* amorphous Al2O3 on amorphous InGaZnO4, added N atom (bonded to 1 N at 1.56 Å, 1 Al at 1.84 Å and 1 In at 2.09 Å; 0.2 Å into the amorphous Al2O3 from the interface) at an O vacancy with 2 N in place of 2 O beside it (charge +2; 0.6 Å into the amorphous Al2O3 from the interface) in a stack: r2SCAN ΔSCF on HSE06 geometries (remark: atoms' shifts narrowly missed their lab check; one small model of the interface; includes a wider rearrangement of the stack; an unsure alignment; atoms move off their sites) core-level N 1s binding energy (on a scale that puts the mean O 1s line of the amorphous Al2O3 at 531 eV, calibrated to one measured line of each element) 397.82 eV
* amorphous In-Ga-Zn-O (In:Ga:Zn = 2:3:1), O atom (neighbours Zn at 1.96 Å (which has 4 O), Ga at 2.03 Å (5 O), In at 2.11 Å (6 O), In at 2.33 Å (6 O)), defect-free, quenched sample 6: DFT (r2SCAN) (remark: not checked against measurements; a learned potential made the glass) initial-state ΔBE(O 1s) vs. the O mean in the defect-free film 0.28 eV